{"formula": "Ag6Al", "sg": "I4/mmm", "xc": "DFT (r2SCAN)", "mean Bader charge (Ag) [e]": -0.17, "mean Bader charge (Al) [e]": 1.04}
{"formula": "ZrVNi", "sg": "Amm2", "xc": "DFT (r2SCAN)", "mean Bader charge (Zr) [e]": 1.21, "mean Bader charge (V) [e]": -0.02, "mean Bader charge (Ni) [e]": -1.20}
{"formula": "Ag2In2GeS6", "sg": "Cc", "xc": "DFT (r2SCAN)", "mean Bader charge (Ag) [e]": 0.47, "mean Bader charge (In) [e]": 1.35, "mean Bader charge (Ge) [e]": 1.45, "mean Bader charge (S) [e]": -0.85}
{"formula": "Sr6Ag5In", "sg": "Immm", "xc": "DFT (r2SCAN)", "mean Bader charge (Sr) [e]": 1.29, "mean Bader charge (Ag) [e]": -1.26, "mean Bader charge (In) [e]": -1.43}
{"formula": "Zr6C2NS3", "sg": "C2/m", "xc": "DFT (r2SCAN)", "mean Bader charge (Zr) [e]": 1.78, "mean Bader charge (C) [e]": -2.24, "mean Bader charge (N) [e]": -1.97, "mean Bader charge (S) [e]": -1.41}
{"formula": "Rb2ZrCl2F4", "sg": "C2/m", "xc": "DFT (r2SCAN)", "mean Bader charge (Rb) [e]": 0.90, "mean Bader charge (Zr) [e]": 2.76, "mean Bader charge (Cl) [e]": -0.74, "mean Bader charge (F) [e]": -0.77}
{"formula": "Ba2Ag3Al4Ge", "sg": "P-4m2", "xc": "DFT (r2SCAN)", "mean Bader charge (Ba) [e]": 1.22, "mean Bader charge (Ag) [e]": -1.39, "mean Bader charge (Al) [e]": 0.78, "mean Bader charge (Ge) [e]": -1.36}
{"formula": "RaCmCl5", "sg": "C2/c", "xc": "r2SCAN+rVV10", "mean Bader charge (Ra) [e]": 1.67, "mean Bader charge (Cm) [e]": 2.08, "mean Bader charge (Cl) [e]": -0.75}
{"formula": "TaNiCu2", "sg": "Pmmn", "xc": "DFT (r2SCAN)", "mean Bader charge (Ta) [e]": 1.31, "mean Bader charge (Ni) [e]": -0.60, "mean Bader charge (Cu) [e]": -0.36}
{"formula": "NaEuO2", "sg": "C2/c", "xc": "DFT (r2SCAN)", "mean Bader charge (Na) [e]": 0.86, "mean Bader charge (Eu) [e]": 1.97, "mean Bader charge (O) [e]": -1.42}
{"formula": "La5Ru3Al2", "sg": "I2_13", "xc": "DFT (r2SCAN)", "mean Bader charge (La) [e]": 1.08, "mean Bader charge (Ru) [e]": -2.26, "mean Bader charge (Al) [e]": 0.69}
{"formula": "Mg3Ni3PtO8", "sg": "R-3m", "xc": "r2SCAN+U", "mean Bader charge (Mg) [e]": 1.75, "mean Bader charge (Ni) [e]": 1.30, "mean Bader charge (Pt) [e]": 1.44, "mean Bader charge (O) [e]": -1.33}
{"formula": "Sc5NbZn4", "sg": "P4/mmm", "xc": "DFT (r2SCAN)", "mean Bader charge (Sc) [e]": 1.41, "mean Bader charge (Nb) [e]": -1.33, "mean Bader charge (Zn) [e]": -1.43}
{"formula": "TiGeTe", "sg": "P4/nmm", "xc": "r2SCAN+rVV10", "mean Bader charge (Ti) [e]": 1.40, "mean Bader charge (Ge) [e]": -0.56, "mean Bader charge (Te) [e]": -0.85}
{"formula": "BaSr2In2As4", "sg": "C2/m", "xc": "r2SCAN+rVV10", "mean Bader charge (Ba) [e]": 1.26, "mean Bader charge (Sr) [e]": 1.46, "mean Bader charge (In) [e]": 0.55, "mean Bader charge (As) [e]": -1.32}
{"formula": "La6NTe5", "sg": "C2/m", "xc": "r2SCAN+rVV10", "mean Bader charge (La) [e]": 1.47, "mean Bader charge (N) [e]": -1.94, "mean Bader charge (Te) [e]": -1.38}